Computed values

At the HSE06+D3(BJ) level, a (10-10)-oriented surface of wurtzite InAs in P63mc (3.7 Å thick) shows an E_vac − E_CBM of 3.38 eV. Experiment gives InAs (zincblende, F-43m) an electron affinity of 4.92 eV (298 K). According to r²SCAN, a (010)-oriented surface of Hf3SiO8 in Cmmm (9.9 Å thick) has an E_vac − E_CBM of 4.75 eV. At the GGA-PBEsol level, a (010)-oriented surface of CdAs (cadmium arsenide) in Pbca (11.7 Å thick) shows an E_vac − E_CBM of 4.21 eV. At the HSEsol level, the (100) surface of HfTiO4 in C2 (9.7 Å film) shows an E_vac − E_CBM of 4.23 eV. According to SCAN, the (11-20) surface of w-BN in P63mc (12.8 Å film) has an E_vac − E_CBM of 2.44 eV. Experiment gives BN (cubic, F-43m) an electron affinity of -0.3 eV. According to r²SCAN, the (100) surface of WTiO4 in Imm2 (8.0 Å film) has an E_vac − E_CBM of 3.20 eV. According to HSE06@PBE, the (010) surface of Ba6SiGeI4 in Fdd2 (7.1 Å film) has an E_vac − E_CBM of 1.83 eV. At the rev-vdW-DF2 level, a 2D sheet of BiSbSeTe2 in Pm (number of layers: 2) (remark: doubtful) shows an E_vac − E_CBM of 4.69 eV.